DFT results

monoclinic HfO2 (P21/c), Sc on Hf's site next to interstitial H, net spin 1 μB at charge -1 and 0 μB at charge -2 | HISS (remark: one charge is never the lowest (negative U); the pair isn't bound at some charges; such values missed their lab check) | vertical optical ionization energy, electron to the conduction band, initial charge state -2 4.94 eV
beta-Ga2O3 (C2/m), As on O's site, on the O site with 3 Ga neighbours at a mean 1.91 Å, net spin 0 μB at charge +1 and 1 μB at charge 0, in a metastable form at charge +1 | DD-r²SCAN (remark: a lower electronic state was found; one charge is never the lowest (negative U); such values missed their lab check) | vertical optical ionization energy, electron to the conduction band, initial charge state 0 3.90 eV
4H-SiC (P63mc), Rh on Si's site, on the hexagonal site of Si, net spin 2 μB at charge -1 and 3 μB at charge -2 | DFT (r2SCAN) (remark: such energies were too low in their lab check) | vertical optical ionization energy, electron to the conduction band, initial charge state -2 0.56 eV | vertical emission energy for radiative hole capture at charge state -2 2.05 eV | vertical photoionization energy for hole emission from charge state -1 2.60 eV
alpha-quartz SiO2 (P3221), interstitial Na, net spin 1 μB at charge 0 and 0 μB at charge -1, in a metastable form at charge -1 | DD-r²SCAN (remark: one charge is never the lowest (negative U); such values missed their lab check) | vertical optical ionization energy, electron to the conduction band, initial charge state -1 5.68 eV | vertical emission energy for radiative hole capture at charge state -1 4.90 eV
Si (silicon), H-Se pair (H_{i}–Se_{Si}), net spin moment: 0 μB for charge +1, 1 μB for charge 0 | HISS (remark: depends on the cell's size; such values missed their lab check) | vertical optical ionization energy, electron to the conduction band, initial charge state 0 0.06 eV | vertical emission energy for radiative hole capture at charge state 0 1.36 eV | vertical photoionization energy for hole emission from charge state +1 1.42 eV
GaN (gallium nitride), substitutional Si on the N site (Si_{N}), total magnetic moment 1 μB for q = +2 and 2 μB for q = +1, metastable configuration at q = +1 | DFT (r2SCAN) (remark: it has rearranged away from the named sites; one charge is never the lowest (negative U); the same atoms are lower as another defect; a lower electronic state was found; such energies were too low in their lab check) | vertical optical ionization energy, electron to the conduction band, initial charge state +1 1.19 eV | vertical emission energy for radiative hole capture at charge state +1 1.17 eV
monoclinic ZrO2 (P21/c), Co on Zr's site, net spin 4 μB at charge +1 and 5 μB at charge 0 | hybrid DFT (HSE06) (remark: the same atoms are lower as another defect; the spin is unsure; the host also self-traps holes; such energies were too low in their lab check) | vertical photoionization energy for hole emission from charge state +1 1.71 eV
β-silicon nitride, interstitial Fe (Fe_{i}), net spin moment: 2 μB for charge -2, 1 μB for charge -3 | hybrid DFT (HSE06) (remark: the same atoms are lower as another defect; may be a broken-symmetry spin state; such energies were too low in their lab check) | vertical optical ionization energy, electron to the conduction band, initial charge state -3 1.04 eV | vertical emission energy for radiative hole capture at charge state -3 4.73 eV
alpha-alumina (R-3c), substitutional Rh on the Al site (Rh_{Al}), net spin moment: 2 μB for charge -2, 1 μB for charge -3 | hybrid DFT (HSE06) (remark: one charge is never the lowest (negative U); such energies were too low in their lab check) | vertical optical ionization energy, electron to the conduction band, initial charge state -3 3.01 eV | vertical emission energy for radiative hole capture at charge state -3 5.11 eV